Simulation summary

We ran r2SCAN+rVV10 on the etch step (*Ge)(*Si)(*SiF)SiF + F2(g) → (*Ge)(*Si)SiF2 + *SiF2 (F2 breaking the Si-Si dimer bond; Ge in place of one of the site's Si neighbours) on Si(100)-(2×1):F with one F on each dimer atom (1.18 nm² cell) and found that its zero-point correction to ΔE_r, infinitely separated reactants to product is 0.09 eV.

We ran r2SCAN+rVV10 on the etch step (*Si)2(*SiF)GeF → the surface without it + GeF2(g) (GeF2 leaving, with its neighbour's F) on F-terminated Si0.5Ge0.5(100)-(2×1) surface with one F per dimer atom (at a site where one Ge atom starts bonded to F at 1.74, Si at 2.40, Si at 2.41, Si at 2.46 Å, 1.22 nm² cell) (remark: for the first to leave a perfect terrace; one random arrangement of the alloy; other bonds change too) and found that its zero-point correction to the reaction energy to the separated products is -0.11 eV.